Simulation summary

According to r2SCAN ΔSCF on r2SCAN+rVV10 geometries, an F atom (bonded to 3 Rh of the surface; one of 2 alike) of the adsorbed product of the step WF5* → WF4* + F* (earlier: WF6 dissociates at its bond to F) on bare Rh(111) (coverage 1.01 per nm²) (remark: its lab check passed, but had no case like this; the product may have lower forms) has a F 1s BE (vs. EF, one-point calibration to experiment) of 682.65 eV. According to r2SCAN ΔSCF on r2SCAN+rVV10 geometries, a surface F atom (bonded to Hf, and to Hf of the adsorbate; 1.9 Å below the adsorbate-free surface's top heavy atom) beside intact adsorbed HfCp(NMe2)3 on amorphous HfO2 with 6.7 F per nm² (coverage 0.84 per nm²) (remark: its lab check passed, but had no case like this; one small patch, and a learned potential made the glass; the surface is metastable, as it has a lower form) has a F 1s BE (vs. E_vac of the adsorbate-free surface, one-point calibration to experiment) of 691.34 eV. According to PBEsol ΔSCF on r2SCAN+rVV10 geometries, an F atom (in F5Mo; bonded to Mo; F-Mo 1.85 Å; one of 2 alike) of reacted MoF6 (split into F5MoO (with O from the slab, on Zn) and F (on Zn)) on bare wurtzite ZnO(10-10) (coverage 0.75 per nm²) (remark: its lab check passed, but had no case like this; other products may be lower; less sure, as electrons probably drifted into a level that the hole pulls down) has a F 1s BE (vs. E_vac of the adsorbate-free surface, one-point calibration to experiment) of 690.43 eV. According to HSE06 ΔSCF on r2SCAN+rVV10 geometries, an F atom (in a molecule with no bond to the surface; bonded to Cl; accepting an H bond from O; one of 2 alike) of intact adsorbed ClF3 on silicon (100) surface (2×1) whose dimers each carry one hydrogen atom and one OH group, with all the groups on the same side of the row (surface coverage 0.85 nm⁻²) (remark: the surface is metastable, as it has a lower form; at best metastable, as a reacted form is lower; less sure, as electrons probably drifted into a level that the hole pulls down) has a F 1s BE (vs. E_vac of the adsorbate-free surface, one-point calibration to experiment) of 688.70 eV. According to PBEsol ΔSCF on r2SCAN+rVV10 geometries, an F atom (bonded to 2 Al of the surface; one of 2 alike) of reacted ClF3 (split into Cl (on Al) and 3 × F (on Al)) on bare Al(111) surface (surface coverage 0.91 nm⁻²) (remark: its lab check passed, but had no case like this; other products may be lower) has a F 1s BE (vs. EF, one-point calibration to experiment) of 685.61 eV. At the PBEsol ΔSCF on r2SCAN+rVV10 geometries level, an F atom (bonded to Si, and to Ti of the surface) of intact adsorbed SiF2 on pristine (001) facet of C54-type TiSi2 (surface coverage 0.64 nm⁻²) (remark: its lab check passed, but had no case like this; the thin slab distorts; the surface is metastable, as it has a lower form; a bond of the surface opens) shows a F 1s BE (vs. EF, one-point calibration to experiment) of 685.97 eV. According to r2SCAN ΔSCF on r2SCAN+rVV10 geometries, an F atom (bonded to B) of intact adsorbed BF3 on bare (10-10) face of AlN (surface coverage 1.08 nm⁻²) (remark: its lab check passed, but had no case like this; at best metastable, as a reacted form is lower; a bond of the surface opens) has a F 1s BE (vs. E_vac of the adsorbate-free surface, one-point calibration to experiment) of 691.05 eV. At the PBEsol ΔSCF on r2SCAN+rVV10 geometries level, an F atom (in C4F6; bonded to C, and to Ti of the surface; F-C 1.32 Å, F-surface Ti 2.55 Å) of reacted hexafluorobutadiene (rearranged) on clean (101)-oriented anatase-type TiO2 surface (surface coverage 0.86 nm⁻²) (remark: its lab check passed, but had no case like this; other products may be lower) shows a F 1s BE (vs. E_vac of the adsorbate-free surface, one-point calibration to experiment) of 694.23 eV. At the r2SCAN ΔSCF on HSE06 geometries level, an added F atom (bonded to 3 Al at 1.92 to 2.08 Å; 1.3 Å into the amorphous Al2O3 from the interface) at W on Ga's site with added F (charge +2; at the interface) in a stack of a-Al2O3/a-InGaZnO4 stack (remark: atoms' shifts narrowly missed their lab check; one small model of the interface; includes a wider rearrangement of the stack; atoms move off their sites) shows a core-level F 1s binding energy (on a scale that puts the mean O 1s line of the amorphous Al2O3 at 531 eV, calibrated to one measured line of each element) of 686.72 eV. At the HSE06 ΔSCF on r2SCAN+rVV10 geometries level, an F atom (bonded to 3 La of the surface) of reacted F2 (split into 2 × F (on La)) on hexagonal La2O3(0001) hydroxylated to 10.0 OH groups/nm² (surface coverage 0.83 nm⁻²) (remark: its lab check passed, but had no case like this; one of several forms of this termination; the surface is metastable, as it has a lower form; other products may be lower; a little less sure, as it converged slowly) shows a F 1s BE (vs. E_vac of the adsorbate-free surface, one-point calibration to experiment) of 687.39 eV. At the HSE06 ΔSCF level, an added F atom (bonded to 1 Ga at 1.84 Å and 1 Al at 2.10 Å with an angle of 149°; 0.7 Å into the amorphous Al2SiO5 from the interface at the Ga face (0001) of GaN) at a Ga dangling bond (backed by three N) with added F (charge 0; 0.2 Å into the GaN from the interface at the Ga face (0001) of GaN) in a stack of Al2SiO5 film on the GaN(0001) substrate (remark: atoms' shifts narrowly missed their lab check; one small model of the interface) shows a F 1s line position on the binding-energy scale (GaN VBM at zero, calibrated to one measured line) of 682.58 eV. According to LAK ΔSCF on r2SCAN geometries, an added F atom (bonded to 5 Ti at 2.12 to 2.54 Å; 2.4 Å into the electrode from the electrode's outer plane) at interstitial F (2.4 Å into the electrode from the electrode's outer plane) in a stack of MIM structure with a monoclinic ZrO2(010) dielectric, TiN(001) electrodes and 5.5 × 10¹⁴ cm⁻² of excess O (remark: atoms' shifts narrowly missed their lab check; one small model of the interface; includes a wider rearrangement of the stack; atoms move off their sites) has a Fermi-level-referenced F 1s binding energy (calibrated with one measured line) of 686.16 eV. According to RPBE ΔSCF on r2SCAN+rVV10 geometries, an F atom (bonded to Si; one of 2 alike) of intact adsorbed SiF2 on Ru(0001) with one hcp-bound O atom per four top-layer Ru atoms (2×2 periodicity) (surface coverage 0.99 nm⁻²) (remark: its lab check passed, but had no case like this; a bond of the surface opens) has a F 1s BE (vs. EF, one-point calibration to experiment) of 685.09 eV.